Simulation summary

1. film of rhombohedral InSe (0001) on cubic InP (111)A, fit 2: r2SCAN+rVV10 with HSE06 band edges hole barrier from the film into the substrate 0.491 eV, electron barrier from the substrate into the film 0.233 eV
2. δ-ZnCl2 (110) with a trigonal Sc2C (0001) overlayer, fit 3: r2SCAN+rVV10 shortest nearest-neighbour distance across the interface 2.53 Å, dipole potential step across the interface 0.260 eV
3. SiO2 (100) (P41212) with an orthorhombic Si2CN4 (100) overlayer: r2SCAN+rVV10 shortest nearest-neighbour distance across the interface 1.63 Å
4. ferroelectric orthorhombic ZrO2 (110) with a cubic CoSi2 (110) overlayer: r2SCAN+rVV10 shortest nearest-neighbour distance across the interface 1.71 Å, dipole potential step across the interface 2.02 eV